DFT results

S at the symmetric Σ3 (111)[11̄0] tilt GB in body-centered cubic W, interstitial solute, 5.75×10¹⁴ atoms/cm² / r2SCAN (remark: the solute changed the boundary's structure) / shortest S-W contact 2.36 Å / Bader-analysis charge state of the sulfur solute (negative = electrons gained) -1.30 e / change in grain boundary normal expansion with respect to the clean boundary 0.58 Å